With r²SCAN, we obtain for the Cu(001)/Rh(001) interface between fcc Cu and fcc Rh (listed from the bottom up, matched at 10:9 surface cells, strained by up to 0.4%, each crystal's close-packed rows turned from the last one's by 18°) (remark: this method missed its lab check; an idealized interface; it has moments that may be an artifact) a work of adhesion between the lower Cu and the upper Rh of 3.38 J m⁻².
Calculations on the Ta-terminated rock-salt TaN(111) / bcc Mo(110) junction (listed from the bottom up, matched at 5:6 surface cells, strained by up to 0.7%, each crystal's close-packed rows turned from the last one's by 19°) with RPBE (remark: the same calculation in r2SCAN missed its lab check; an idealized interface) yield a work of adhesion of Mo on TaN of 4.55 J m⁻².
With rev-vdW-DF2, we obtain for the hcp Ru(0001) / one sheet of 2H-MoS2 / hcp Ru(0001) junction (listed from the bottom up, matched at 4:3:4 surface cells, strained by up to 1%, each crystal's close-packed rows turned from the last one's by 30° then 30°, taking the sheet's zigzag rows) (remark: the same calculation in r2SCAN missed its lab check; an idealized interface) a work of adhesion (between the 2H-MoS2 and the upper Ru) of 1.65 J/m².
With RPBE, we obtain for the MnP-type NiSi(010) / rock-salt TiN(001) junction (listed from the bottom up, matched at 5:16 surface cells, strained by up to 2.4%, each crystal's close-packed rows turned from the last one's by 3°) (remark: the same calculation in r2SCAN missed its lab check; an idealized interface; a lower structure may exist) a work of adhesion (WoA) at the bottom NiSi/top TiN interface of 0.74 J m⁻².
With PBEsol, we obtain for the fcc Rh(111) / 2 atomic planes of bcc Mo(110) / fcc Rh(111) junction (listed from the bottom up, matched at 6:5:6 surface cells, strained by up to 3%, each crystal's close-packed rows turned from the last one's by 19° then 19°, the two leads twinned) (remark: the same calculation in r2SCAN missed its lab check; an idealized interface) a Wad (Mo/upper Rh) of 5.00 J m⁻².
With RPBE, we obtain for the Si-terminated fluorite CoSi2(111) / MnP-type NiSi(010) junction (listed from the bottom up, matched at 9:4 surface cells, strained by up to 2.3%, each crystal's close-packed rows turned from the last one's by 14°) (remark: the same calculation in r2SCAN missed its lab check; an idealized interface) a work of adhesion (WoA) at the bottom CoSi2/top NiSi interface of 1.98 J m⁻².
With RPBE, we obtain for the B20 CoSi(001) / 7 atomic planes of Ta-terminated rock-salt TaN(111) / B20 CoSi(001) junction (listed from the bottom up, matched at 5:12:5 surface cells, strained by up to 2.7%, each crystal's close-packed rows turned from the last one's by 7° then 7°) (remark: the same calculation in r2SCAN missed its lab check; an idealized interface) a Wad (TaN/upper CoSi) of 3.73 J m⁻².
Calculations on the bcc Mo(110) / δ-Ni2Si(010) junction (listed from the bottom up, matched at 9:2 surface cells, strained by up to 2.4%, each crystal's close-packed rows turned from the last one's by 6°) with PBEsol (remark: the same calculation in r2SCAN missed its lab check; an idealized interface) yield a work of adhesion between bottom Mo and top Ni2Si of 4.36 J m⁻².
Calculations on the C11b WSi2(110) / 4 atomic planes of hcp Ru(0001) / C11b WSi2(110) junction (listed from the bottom up, matched at 1:3:1 surface cells, strained by up to 2.5%, close-packed rows parallel) with r²SCAN (remark: this method missed its lab check; an idealized interface; a lower structure may exist) yield an adhesion work at the Ru/top WSi2 interface of 4.83 J m⁻².
With RPBE, we obtain for the coincidence interface of C54 TiSi2(001) with Ti-terminated TiN(111) (matched at 7:19 surface cells, rotated by 4.2°, TiN strained by -3.1% and -3.6%, with a the shortest axis and c the longest) (remark: the same calculation in r2SCAN missed its lab check; an idealized interface; the partner is strained, as a thick film wouldn't be; the interface was relaxed in a higher electronic state; its electronic or magnetic state is unsure) an interfacial work of adhesion of 3.44 J m⁻².
With r²SCAN, we obtain for a junction of two C11b MoSi2(110) leads separated by 7 atomic planes of N-terminated NaCl-type TiN(111) (listed from the bottom up, matched at 3:7:3 surface cells, strained by up to 0.8%, each crystal's close-packed rows turned from the last one's by 19° then 19°) (remark: this method missed its lab check; an idealized interface) a Wad (TiN/upper MoSi2) of 2.42 J m⁻².
With RPBE, we obtain for the hcp Ru(0001)/MnP-type PdSi(010) interface (listed from the bottom up, matched at 16:3 surface cells, strained by up to 1.6%, each crystal's close-packed rows turned from the last one's by 9°) (remark: the same calculation in r2SCAN missed its lab check; an idealized interface; a lower structure may exist) a work of adhesion between bottom Ru and top PdSi of 2.95 J m⁻².